Calculated properties

crystal & space group & functional & remark & result \\
\hline
VWCo$_2$Sb$_2$ & P$\bar{4}$m2 & PBEsol & without LO-TO splitting & highest zone-center phonon frequency 273 cm⁻¹ \\
K$_5$AuCl$_4$ & C2/m & evGW@r²SCAN & - & calculated smallest direct gap 6.662 eV \\